First-principles data

At the r²SCAN+rVV10 level, 28.5Al$_2$O$_3$-54HfO$_2$-17.5Nb$_2$O$_5$ glass (mol%) (remark: a learned potential made the glass) shows a mean Born effective charge of aluminum of 3.10 e, a mean Born effective charge of hafnium of 5.03 e, a mean Born effective charge of niobium of 5.51 e and a mean Born effective charge of oxygen of -2.29 e.
At the r²SCAN+rVV10 level, 51.8In$_2$O$_3$-30Ga$_2$O$_3$-18.2SnO$_2$ glass (mol%) (remark: a learned potential made the glass) shows a mean Born effective charge of gallium of 2.97 e, a mean Born effective charge of indium of 3.27 e, a mean Born effective charge of oxygen of -2.10 e and a mean Born effective charge of tin of 4.01 e.
According to r²SCAN+rVV10, Sn$_{14}$As$_5$Se$_{72}$Te$_9$ glass (remark: a learned potential made the glass) has a mean Born effective charge of arsenic of 1.79 e, a mean Born effective charge of selenium of -0.80 e, a mean Born effective charge of tin of 2.98 e and a mean Born effective charge of tellurium of 0.72 e.
At the r²SCAN+rVV10 level, 42Ta$_2$O$_5$-26.1La$_2$O$_3$-31.9HfO$_2$ glass (mol%) (remark: a learned potential made the glass) shows a mean Born effective charge of hafnium of 5.04 e, a mean Born effective charge of lanthanum of 4.37 e, a mean Born effective charge of oxygen of -2.45 e and a mean Born effective charge of tantalum of 5.62 e.